Calculated properties

## intermetallic HfTiNbPb (P4mm, no. 99)
HSE12 results
remark: without LO-TO splitting
highest zone-center phonon frequency: 263 cm-1

## intermetallic Zr₃Nb₃Ir₂ (Pmm2, no. 25), using the Ti₃Nb₃Ir₂ cell parameters
PBEsol results
elastic Debye temperature: 370.0 K

## intermetallic MgPt₂ (Fd3̄m, no. 227)
PBEsol results
volume: 17.0 Å³/atom

## L10 PtMn, uniaxial strain ε = +2.25% along [100]
PBEsol+DMFT results
largest lasting moment of a d shell in the paramagnet: 3.805 μB
largest instantaneous moment of a d shell: 3.928 μB